Simulation summary

Within HSE, Sr2PtAlO6 in R-3m is found to have a sizes of the largest moments within atomic spheres (Pt) of 0.27 μB and a sizes of the largest moments within atomic spheres (O) of 0.20 μB.
Within HSE, Pd3In2Sb2 in P21/c is found to have a calculated band gap of 0.00 eV.
MgCuZn11 in C2/m was studied in r²SCAN, where its permittivity at 633 nm (ε1) equals -25 and its permittivity at 633 nm (ε2) equals 27.
Within r2SCAN+rVV10, Cs3TlAu6S5 in P31m is found to have a mean Bader basin volume (Cs) of 36.4 Å³, a mean Bader basin volume (Tl) of 38.3 Å³, a mean Bader basin volume (Au) of 30.4 Å³ and a mean Bader basin volume (S) of 27.8 Å³.
Within r²SCAN, CoNiRh2 in I-4m2 is found to have a magnetisation of 1.13 T and a spin polarisation at Fermi level of -58 %.
Within r²SCAN, ScMgCu2 in Fm-3m is found to have a plasma frequency of 5.87 eV, a rms Fermi velocity of 6.03 ×10⁵ m/s and a resistivity times mean free path of 9.07 ×10⁻¹⁶ Ω m².
Within r²SCAN, Ca2ZrSnN4 in P2/m is found to have a formation energy of -1.14 eV per atom.
Hf2ON2 in Cc was studied in r²SCAN, where its hole mass (at 22° from the normal to the ab plane) equals 1.2 m_e, its hole mass (along [10−1]) equals 2.1 m_e and its hole mass (along b) equals 2.1 m_e.
SrMgIn6 in Amm2 was studied in r²SCAN, where its volume equals 27.7 Å³ per atom.
Within r2SCAN+U, Li4CrOsO6 in C2 is found to have a mean Bader charge (Li) of 0.90 e, a mean Bader charge (Cr) of 1.84 e, a mean Bader charge (Os) of 2.24 e and a mean Bader charge (O) of -1.28 e.
Cs2Cd3ScF12 in R-3m was studied in HSE, where its calculated gap of one spin equals 6.67 eV.
Ca2ScHfAs4 in P2/m was studied in r²SCAN (remark: metallic, and in good metals electrons carry most of the heat), where its bulk over shear modulus equals 1.79, its longitudinal sound speed equals 4.83 km/s, its transverse sound speed equals 2.73 km/s, its mean sound speed equals 3.04 km/s, its Debye temperature equals 318 K and its minimum lattice thermal conductivity equals 0.71 W/(m K).
CePu2PN5 in I4/mcm was studied in r²SCAN, where its mean Bader basin volume (Ce) equals 17.3 Å³, its mean Bader basin volume (Pu) equals 16.1 Å³, its mean Bader basin volume (P) equals 3.5 Å³ and its mean Bader basin volume (N) equals 12.7 Å³.
Within r²SCAN, CoPd3 in P4/mmm is found to have a formation energy of -0.02 eV per atom.
Within r2SCAN+rVV10, rock-salt calcium polonide is found to have an electrons per atom (filled shells, Po 6p) of 5.4 and a band centre from the valence band top (filled shells, Po 6p) of -1.74 eV.
Y3PtAl5 in P-62m was studied in r²SCAN, where its mean Bader charge (Y) equals 1.53 e, its mean Bader charge (Pt) equals -3.57 e and its mean Bader charge (Al) equals -0.21 e.